Computed values

PBE+D3 run on beta-MgCl2 in P-3m1, sheet, 4 layers finished: cleaving energy = 0.2 J/m2
MACE-MPA-0+D3(BJ) (machine-learned potential) run on SnZrS2Se2 in No. 6, two-dimensional crystal, 1-layer finished: cleaving energy = 0.4 J/m2
PBE+D3(BJ) run on As2O3 (arsenious oxide) in No. 14, two-dimensional crystal, 1-layer finished: cleaving energy = 0.3 J/m2
PBE+D3 run on Sb2S3 (diantimony trisulfide) in No. 166, two-dimensional crystal, 1-layer finished: cleaving energy = 0.3 J/m2
rVV10 run on Ge2SbInS5 in P3m1, sheet, 2 layers finished: cleaving energy = 0.4 J/m2
r2SCAN+D3(BJ) run on 1T-stannic selenide in No. 164, two-dimensional crystal, number of layers: 4 finished: cleaving energy = 0.3 J/m2
rev-vdW-DF2 run on GeBi2Te4 in No. 160, two-dimensional crystal, 1-layer finished: cleaving energy = 0.4 J/m2
PBE+D3(BJ) run on Mo2SeTe3 in No. 6, two-dimensional crystal, number of layers: 2 finished: cleaving energy = 0.6 J/m2